First-principles data

Bi3Yb4 in I-43d, No. 220 by GGA-PBE -> computed energy gap 0.00 eV
K2Cu2GeS4 in C222 by HSE -> computed energy gap 2.10 eV; vs measured: K2Cu2GeS4 (monoclinic): band gap = 2.3 eV (single crystal)
Li5Te2Br in P3m1 by DD-r2SCANH with spin-orbit coupling -> computed energy gap 3.94 eV
Be2IrRh in Fm-3m, No. 225 by r²SCAN -> computed energy gap 0.00 eV